Within DFT (PBEsol), BaGaAlSeS3 (space group Aem2, #39) is found to have a VRH shear modulus G of 18.20 GPa, a VRH-averaged elastic modulus E of 46.23 GPa, a highest Γ-point phonon frequency of the simulation cell of 461.5 cm⁻¹, an enthalpy of mixing ΔH_mix from the P4/nbm end members BaGaAlS4 and BaGaAlSe4 of 4.725 meV/atom, a Poisson's ratio (Voigt–Reuss–Hill average) of 0.270 and a polycrystalline longitudinal elastic wave velocity vl of 3.910 km/s.
Within DFT (PBEsol), the (10-10) surface plane of titanium gallium arsenide (Ti6Ga2As) (space group P-62m, #189) (12.1 Å film) is found to have a WF of 4.11 eV.
Within MACE-MPA-0 (machine-learned potential), Ta3NbRh12 (space group Im-3m) is found to have a polycrystalline shear wave velocity of 3.365 km/s and a Debye temperature (elastic) of 453.6 K.
The (001) surface plane of Fe3Co4 intermetallic (space group I4/mmm, #139) (9.8 Å film) was studied in AM05, where its magnetization M equals 2.12 Bohr magnetons per atom.